Computed values

| Crystal | Space group | System | Theory | Remark | Result |
|---|---|---|---|---|---|
| clean Co(0001) | - | band of the Mo-O stretch of O bonded to Co and Mo (one mode per cell) at the reacting site after the step MoO2Cl2 → MoO2Cl* + Cl*, 0.8 nm² cell | rev-vdW-DF2 | the product may have lower forms | average length of the stretching bonds 1.772 Å |
| ZrO₂:Al,V (3.12 and 3.12 cat%, respectively) in the monoclinic P21/c phase | - | stress-free, one quasi-random Zr30AlVO64 cell | DFT-PBEsol | not checked against measurements | ΔE vs. Pca2_1 -51.0 meV per formula unit |
| amorphous 2:3:1 indium-gallium-zinc oxide | - | O atom (bonded to 2 In and 1 Ga at 1.84 to 2.20 Å), defect-free, quenched sample 5 | LAK on r2SCAN geometries | such values missed their lab check; a learned potential made the glass | ¹⁷O C_Q 4.78 MHz |
| the gas-phase protolysis Ru(CH3)Cp(CO)2 + CH3CH2OH → Ru(CH3CH2O)Cp(CO)2 + CH4 | - | - | ωB97M-V//ωB97X-D3(BJ) | this method missed its lab check on activation energies | enthalpy barrier at 298 K with respect to the free reactants on the singlet potential energy surface 206.2 kJ/mol |
| all-amorphous SiO₂-on-InGaZnO₄ stack | - | added S atom (bonded to 3 O at 1.53 to 1.56 Å; 2.8 Å into the amorphous InGaZnO4 from the interface) at an O vacancy with added S (charge +6; 2.8 Å into the amorphous InGaZnO4 from the interface) in a stack | DFT-HSE06 | one small model of the interface; includes a wider rearrangement of the stack; an unsure alignment; atoms move off their sites; the passivant doesn't stay bonded at the defect | ground-state IAO charge of S 1.71 e |
| O_i in a-In-Ga-Zn-O (In:Ga:Zn = 4:1:1) | - | at a site where it rests at charge 0 as a peroxide ion, with O bonded to In at 2.15 Å, In at 2.37 Å, and O bonded to In at 2.15 Å, In at 2.28 Å, In at 2.38 Å, Fermi level at the conduction band minimum, against ½O2 | DD-PBE0 | a learned potential made the glass; not checked against measurements, and a related check on crystals missed; a single hole may be bound too weakly; one site in one model; includes a lasting rearrangement of the glass | formation energy in charge state -1 -0.03 eV |
| In2O3 (Ia-3) with Nb on 1.56% of the In sites (4.8×10²⁰ cm⁻³) | - | periodic array of neutral dopants, site beside 6 O, at the undoped r2SCAN lattice, site symmetry 2, no spin-orbit coupling | LAK on r2SCAN geometries | not checked against measurements | ΔE on doping of the lowest split VBM level -0.197 eV; spectral weight in the lowest-energy level arising from valence band edge splitting 20 %; valence band edge shift due to doping (second split component from the bottom) -0.001 eV; spectral weight (SW) of the second lowest of the levels split from the top of the valence band 75 % |
| Cu(iPr-amd) + NH₂ → Cu(CH₃CH(CH₃)NC(CH₃)NC(CH₃)CH₃) + NH₃ in the gas phase | - | iPr-amd: N,N'-diisopropylacetamidinate | r2SCAN-D4//ωB97X-D3(BJ) | the same calculation in ωB97M-V missed its lab check on activation energies; the saddle lies below the separated products | activation enthalpy at 298 K relative to the separated reactants on the doublet surface -173.3 kJ/mol |
| gas-phase protolysis Ir(MeCp)(chd) + HBr → Ir(chd)Br + MeCpH | - | MeCpH: 1-methylcyclopentadiene, chd: 1,3-cyclohexadiene | transition-state theory with Eckart tunneling on PBE0-D3(BJ)//ωB97X-D3(BJ) | the same calculation in ωB97M-V missed its lab check on rates | log₁₀ of the rate coefficient in cm³ molecule⁻¹ s⁻¹ at 100 °C in the high-pressure limit -25.6; log₁₀ of the rate coefficient in cm³ molecule⁻¹ s⁻¹ at 200 °C in the high-pressure limit -23.1; log₁₀ of the rate coefficient in cm³ molecule⁻¹ s⁻¹ at 300 °C in the high-pressure limit -21.5; log₁₀ of the rate coefficient in cm³ molecule⁻¹ s⁻¹ at 400 °C in the high-pressure limit -20.3 |
| isolated Mn adatom on Cu(110) under 3% biaxial compressive strain | - | - | r2SCAN+rVV10 | this method missed its lab check on metal adatoms | atomic adsorption energy with respect to the isolated atom (negative means binding) -3.097 eV |
| beta-gallium(III) oxide | C2/m | defect pair of an In substitutional on Ga and a Mg substitutional on Ga, charge -1, on the Ga site with 6 O at 1.94 to 2.07 Å | DFT-r2SCAN | - | O Bader charge (mean of 2 atoms, 1.4 Å from defect centre) -1.35 e; O Bader charge (one atom, 2.4 Å from the defect center) -1.35 e; O Bader charge (one atom, 2.5 Å from the defect center) -1.30 e; O Bader charge (one atom, 2.6 Å from the defect center) -1.34 e; O Bader charge (one atom, 2.7 Å from the defect center) -1.31 e; Ga Bader charge (mean of 2 atoms, 2.7 Å from defect centre) 2.00 e |
| B adsorbed on Al/Rh-terminated RhAl(110) | - | 1.3 B atoms/nm², most stable site | BEEF-vdW on rescaled rev-vdW-DF2 geometries | the same calculation in rev-vdW-DF2 missed its lab check on pure metals | boron adsorption energy ΔE_ads referenced to BH₃(g) − 3/2 H₂(g) (negative values are exothermic) -0.09 eV |